Computed values

| Formula | Space group | Method | Remark | Energy of mixing from TiNb2Ru3 and TiNb2Ni3 in the P4/mmm structure [meV/atom] |
|---|---|---|---|---|
| tetragonal TiNb2Ni2Ru | I4/mmm | DFT (PBEsol) | doubtful: the cell and its end members may not have kept one structure | -9.157 |